DFT results

ZrTiSi4 (space group F222), +2.4% biaxial strain in the (001) plane, other dimensions held
functional: LDA
remark: doubtful
E_strain: 17.73 meV/atom

Sn2GeSi3N8 (space group Pm), -2% biaxial strain in the (001) plane
functional: PBEsol
E_strain: 8.217 meV/atom
average in-plane stress (σxx + σyy)/2 (tensile > 0): -5.260 GPa